Computed values

In2P3N5 (I-4m2), at 2 GPa by PET-OMat-S (machine-learned potential) -> cell volume per atom 12.9 Å³ per atom
MgRuAl (Pmmm) by r2SCAN-L -> cell volume per atom 18.2 Å³ per atom